Calculated properties

* Ca2Bi2O7 in Fd-3m: r²SCAN strain at the best match to cubic LaAlO3(001) that keeps its symmetry 0.50 %, smallest cell that fits cubic LaAlO3(001) within 2% 57 Å², strain at the best simple match to cubic LaAlO3(001) that keeps its symmetry 0.50 %, strain at the best simple match to cubic LaAlO3(001) 0.5 %
* Bi2Cd2O7 in Fd-3m: r²SCAN strain at the best match to cubic LaAlO3(001) that keeps its symmetry 0.30 %, smallest cell that fits cubic LaAlO3(001) within 2% 57 Å², strain at the best simple match to cubic LaAlO3(001) that keeps its symmetry 0.30 %, strain at the best simple match to cubic LaAlO3(001) 0.3 %